formula	symmetry	case	theory	remark	result
interstitial O near the monoclinic HfO2(001)/amorphous SiO2 interface	-	5.2 Å into the amorphous SiO2 from interface 2, bonded to 1 O + 2 Si at charge +1, bonded to 2 Si at charge -2	HSE06	one site in one model; a metastable level; this method missed its lab check; includes rebonding	mass-weighted displacement ΔQ between the charge states (0/-1) 16.6 amu^½ Å
O_i near the a-ZrO2/a-Al2O3 interface	-	2.6 Å into the amorphous Al2O3 from interface 2, bonded to 2 Al + 1 O at charge +2, bonded to 3 Al at charge -2	HSE06	one site in one model; a metastable level; the defect moves or rebonds away from this site; its depth differs with its charge; this method missed its lab check; includes rebonding	mass-weighted displacement ΔQ between the charge states (0/-1) 12.0 amu^½ Å
diamond cubic silicon	-	As(Si)-As(Si) pair, net spin 1 μB at charge +1 and 0 μB at charge 0	HSE06	it has rearranged away from the named sites; the pair isn't bound at some charges	mass-weighted displacement ΔQ between the charge states (+1/0) 8.19 amu^½ Å; largest displacement of an atom between the charge states (+1/0) 0.88 Å
cubic boron nitride	-	Fe(B) center, net spin 0 μB at charge +1 and 1 μB at charge 0, in a metastable form at charge 0	r²SCAN	-	mass-weighted displacement ΔQ between the charge states (+1/0) 0.82 amu^½ Å; largest displacement of an atom between the charge states (+1/0) 0.09 Å
zinc-blende InP	F-43m	In on P's site, net spin 3 μB at charge +1 and 2 μB at charge 0	HISS	-	mass-weighted displacement ΔQ between the charge states (+1/0) 3.06 amu^½ Å; largest displacement of an atom between the charge states (+1/0) 0.12 Å
α-quartz silica	-	Va(Si)-H(i) pair, net spin 2 μB at charge +1 and 1 μB at charge 0	HISS	-	mass-weighted displacement ΔQ between the charge states (+1/0) 8.25 amu^½ Å; largest displacement of an atom between the charge states (+1/0) 1.16 Å
C	Fd-3m	Al on C's site next to interstitial H, net spin 0 μB at charge 0 and 1 μB at charge -1	HSE06	the pair isn't bound at some charges	mass-weighted displacement ΔQ between the charge states (0/-1) 2.70 amu^½ Å; largest displacement of an atom between the charge states (0/-1) 1.09 Å
sapphire (alumina)	-	Re(Al) center, net spin 2 μB at charge +2 and 3 μB at charge +1	HISS	-	mass-weighted displacement ΔQ between the charge states (+2/+1) 1.08 amu^½ Å; largest displacement of an atom between the charge states (+2/+1) 0.11 Å